First-principles data

When Ag2BeSiTe4 [I-4, tetragonal] (bands: hse06, direction: fastest, kelvin: 300, field: 100, length: 50) is calculated with ensemble Monte Carlo (on r2SCAN's valleys corrected by HSE06), the electron mobility parallel to the electric field (Monte Carlo) is 370 cm2/V·s. When CuAlS2 [Pmc21] (bands: hse06, direction: fastest, kelvin: 300, field: 100, length: 50) is calculated with ensemble Monte Carlo (on r2SCAN's valleys corrected by HSE06), the electron mobility parallel to the electric field (Monte Carlo) is 620 cm2/V·s. When ordered BeInAlSe0.5S3.5 [P1, triclinic] (bands: hse06, direction: fastest, kelvin: 300, field: 100, length: 50) is calculated with ensemble Monte Carlo (on r2SCAN's valleys corrected by HSE06), the electron mobility parallel to the electric field (Monte Carlo) is 230 cm2/V·s. When Al2CaSe4 [Cccm, orthorhombic] (bands: hse06, direction: fastest, kelvin: 300, field: 100, length: 50) is calculated with ensemble Monte Carlo (on r2SCAN's valleys corrected by HSE06), the electron mobility parallel to the electric field (Monte Carlo) is 98 cm2/V·s. When GeLi3MgP3 [Cc, monoclinic] (bands: hse06, direction: fastest, kelvin: 300, field: 100, length: 50) is calculated with ensemble Monte Carlo (on r2SCAN's valleys corrected by HSE06), the electron mobility parallel to the electric field (Monte Carlo) is 82 cm2/V·s. We ran ensemble Monte Carlo (on r2SCAN's valleys corrected by HSE06) on AgAlBe3Te5 [P1, triclinic] (bands: hse06, direction: fastest, kelvin: 300, field: 100, length: 50) and found that its electron mobility parallel to the electric field (Monte Carlo) is 210 cm2/V·s. We ran ensemble Monte Carlo (on r2SCAN's valleys corrected by HSE06) on Y4C3 [I-43d] (bands: hse06, direction: fastest, kelvin: 300, field: 100, length: 50) (remark: with imaginary phonons left out) and found that its electron mobility parallel to the electric field (Monte Carlo) is 280 cm2/V·s. We ran ensemble Monte Carlo (on r2SCAN's valleys corrected by HSE06) on GeLi2Se3 [Cc, monoclinic] and found that its electron mobility parallel to the electric field (Monte Carlo) is 140 cm2/V·s. When Cd2LaNaS2Te2 [R-3m, rhombohedral] (bands: r2scan, direction: fastest, kelvin: 300, field: 100, length: 50) is calculated with Monte Carlo on r2SCAN's valleys, the electron mobility parallel to the electric field (Monte Carlo) is 170 cm2/V·s. When zinc-blende GaP [F-43m] (bands: hse06, direction: fastest, kelvin: 300, field: 100, length: 50) is calculated with ensemble Monte Carlo (on r2SCAN's valleys corrected by HSE06), the electron mobility parallel to the electric field (Monte Carlo) is 250 cm2/V·s. We ran ensemble Monte Carlo (on r2SCAN's valleys corrected by HSE06) on MgIn2S4 [Imma] (bands: hse06, direction: fastest, kelvin: 300, field: 100, length: 50) and found that its electron mobility parallel to the electric field (Monte Carlo) is 500 cm2/V·s. When Al2MgSe4 [I-4, tetragonal] (bands: hse06, direction: fastest, kelvin: 300, field: 100, length: 50) is calculated with ensemble Monte Carlo (on r2SCAN's valleys corrected by HSE06), the electron mobility parallel to the electric field (Monte Carlo) is 230 cm2/V·s. We ran ensemble Monte Carlo (on r2SCAN's valleys corrected by HSE06) on Al2BeSe4 [I-42m, tetragonal] (bands: hse06, direction: fastest, kelvin: 300, field: 100, length: 50) and found that its electron mobility parallel to the electric field (Monte Carlo) is 250 cm2/V·s. When GeS2-II (bands: hse06, direction: fastest, kelvin: 300, field: 100, length: 50) is calculated with ensemble Monte Carlo (on r2SCAN's valleys corrected by HSE06), the electron mobility parallel to the electric field (Monte Carlo) is 33 cm2/V·s. When Li3CdGeP3 [Cc] (bands: hse06, direction: fastest, kelvin: 300, field: 100, length: 50) is calculated with ensemble Monte Carlo (on r2SCAN's valleys corrected by HSE06) (remark: with couplings borrowed from higher states), the electron mobility parallel to the electric field (Monte Carlo) is 210 cm2/V·s. When MgP2Sn [P-4m2, tetragonal] (bands: hse06, direction: fastest, kelvin: 300, field: 20, length: 50) is calculated with ensemble Monte Carlo (on r2SCAN's valleys corrected by HSE06), the electron mobility parallel to the electric field (Monte Carlo) is 1800 cm2/V·s. We ran ensemble Monte Carlo (on r2SCAN's valleys corrected by HSE06) on GeMgSe3 [Pm, monoclinic] (bands: hse06, direction: fastest, kelvin: 300, field: 100, length: 50) (remark: with couplings borrowed from higher states) and found that its electron mobility parallel to the electric field (Monte Carlo) is 290 cm2/V·s.